EtNH2 adsorbed on Si(100)-(2×1), with one Cl on each dimer atom, molecularly adsorbed at 0.85 per nm² / r2SCAN+rVV10 / deformation energy of the surface: 1.60 eV / deformation energy of the adsorbate: 0.06 eV / interaction energy of the deformed adsorbate and surface: -2.14 eV / nonlocal dispersion term of the adsorption energy: -0.34 eV
LaCp3 adsorbed on hydroxylated α-Al2O3(0001), with 15.3 bridging OH per nm², molecularly adsorbed at 0.73 per nm² / r2SCAN+rVV10 / deformation energy of the surface: 0.15 eV / deformation energy of the adsorbate: 0.37 eV / interaction energy of the deformed adsorbate and surface: -1.73 eV / nonlocal dispersion term of the adsorption energy: -0.76 eV
SiH(NMe2)3 adsorbed on dried amorphous SiO2, with strained, exposed Si and 1.4 free OH per nm², molecularly adsorbed at 0.69 per nm² / r2SCAN+rVV10 (remark: one small patch, and a learned potential made the glass; the surface is metastable, as it has a lower form; at best metastable, as a reacted form is lower in r2SCAN+rVV10) / deformation energy of the surface: 1.28 eV / deformation energy of the adsorbate: 0.62 eV / interaction energy of the deformed adsorbate and surface: -3.63 eV / nonlocal dispersion term of the adsorption energy: -0.63 eV
Al(OiPr)3 adsorbed on bare Cu(111), molecularly adsorbed at 0.67 per nm² / r2SCAN+rVV10 / deformation energy of the surface: 0.20 eV / deformation energy of the adsorbate: 1.31 eV / interaction energy of the deformed adsorbate and surface: -3.77 eV / nonlocal dispersion term of the adsorption energy: -0.99 eV
HfCp2Cl2 adsorbed on β-Si3N4(0001) with 6.0 F and 6.0 NH per nm², coverage 0.67 per nm², intact / r2SCAN+rVV10 / deformation energy of the surface: 0.04 eV / deformation energy of the adsorbate: 0.01 eV / interaction energy of the deformed adsorbate and surface: -0.76 eV / nonlocal dispersion term of the adsorption energy: -0.47 eV
Hf(NEt2)4 adsorbed on hydroxylated monoclinic HfO2(-111), with 2.3 terminal OH and 2.3 bridging OH per nm², molecularly adsorbed at 0.57 per nm² / r2SCAN+rVV10 (remark: at best metastable, as a reacted form is lower in r2SCAN+rVV10) / deformation energy of the surface: 0.42 eV / deformation energy of the adsorbate: 0.85 eV / interaction energy of the deformed adsorbate and surface: -2.99 eV / nonlocal dispersion term of the adsorption energy: -1.18 eV
HNEt2 adsorbed on TiN(111), with a full layer of NH in the places of the next N, molecularly adsorbed at 1.08 per nm² / r2SCAN+rVV10 (remark: an idealized termination) / deformation energy of the surface: 0.02 eV / deformation energy of the adsorbate: 0.01 eV / interaction energy of the deformed adsorbate and surface: -0.55 eV / nonlocal dispersion term of the adsorption energy: -0.37 eV
CF2 adsorbed on fluorinated anatase TiO2(101), with 5.2 terminal F and 5.2 bridging F per nm², coverage 0.86 per nm², intact / r2SCAN+rVV10 (remark: at best metastable, as a reacted form is lower in r2SCAN+rVV10) / deformation energy of the surface: 0.76 eV / deformation energy of the adsorbate: 0.07 eV / interaction energy of the deformed adsorbate and surface: -1.14 eV / nonlocal dispersion term of the adsorption energy: -0.19 eV / zero-point energy change on adsorption: 0.09 eV / highest harmonic wavenumber of the adsorbate: 1319 cm-1